Simulation summary

ordered Ge$_{0.25}$Si$_{0.75}$ in No. 160, biaxially strained by +3% in the (0001) plane, cell otherwise fixed; GGA-PBE; energy relative to the unstrained cell 23.28 meV/atom; mean in-plane stress, positive in tension 5.469 GPa
ordered Si$_{0.5}$Sn$_{0.5}$ in No. 186, ε$_{biax}$ = +0.5% in the (0001) plane; GGA-PBE; energy relative to the unstrained cell 0.582 meV/atom